Simulation summary

According to linear response in r2SCAN, TiAlGe [Cmcm] has a total EPC strength of 0.31.
At the HSE06 level, stannite CZGeS shows a total (electronic + ionic) dielectric constant of 9.
According to r²SCAN, Ca3Al2Sb4 [Pnnm] has a density of 4.16 g/cc, a decomposition energy (negative if stable) of 6 meV/atom and a cohesive energy per atom of 3.47 eV/atom.
According to r²SCAN, Ce3GeO8 (102) [I-42m] has a surface energy γ of 1.0 J/m^2.
At the r²SCAN level, Ni7Cu [Fm-3m] shows a magnetic moment per atom of 0.6 μB per atom.
At the r²SCAN level, GaRuO4 [P21/c] shows an average volume per atom of 10 A^3/atom.
At the r²SCAN level, Zr3MnOs2 [P-3m1] shows an average volume per atom of 18 A^3/atom.
According to an index that was given by hand, WMo2NiB3 [Cmcm] (gap: HSE06) (remark: with an index that was given by hand) has a mask's best-focus shift between two pitches of 10.2 nm, a thickness for OD 3 at 193 nm of 45 nm, a contrast of the reticle's dense line/space pattern of 92.7 %, an index of refraction of the film at 193 nm of 1.40 and an Im(ñ) of the film at 193 nm of 2.42.
According to r²SCAN, Bi2GeO5 [Cmc21] has a formation enthalpy of -1.5 eV/atom.
At the r²SCAN level, Ta2Nb3Mo2 [R-3m] shows a density of 11.46 g/cc, a decomposition energy (negative if stable) of 11 meV/atom, a cohesive energy per atom of 6.74 eV/atom and a N(E_F) of 0.94 per eV per atom.
According to r2SCAN+rVV10, TlTeF5 [Pnma] has a density of 6.08 g/cc, a decomposition energy (negative if stable) of -86 meV/atom and a cohesive energy per atom of 3.58 eV/atom.
According to HSE06, BaNi2(AsO4)2 [R-3] (temperature: 300) has a HSE06-BTE ratio of four-phonon to total scattering for heat-conducting modes at T = 300 K of 15.5 % and a phonon MFP at 50% of cumulative κ_L at 300 K from the HSE06 Boltzmann transport equation of 7.4 nm.
At the r²SCAN level, MgNi3B [Pm-3m] (remark: the magnetic order is undecided) shows a largest site-resolved magnetic moment of 0.17 μ_B, a net magnetization of 0.11 T, a magnitude of the spin polarisation of the Fermi-level density of states of 5 % and a FM stabilisation energy against the most favourable competing order of 2 meV per magnetic atom.
At the r2SCAN+rVV10 level, Cu2ZnSiTeSe3 (111) [Cm] shows a surface energy γ of 0.6 J/m^2.
At the r2SCAN+rVV10 level, Ho2Mg [I4/mmm] (remark: 4f levels left out) shows a computed band gap E_g of 0.0 eV.
According to isotropic Eliashberg theory in r2SCAN, BaTh3As4 [R-3m] has an isotropic Eliashberg T_c (r2SCAN) of 0.0 K.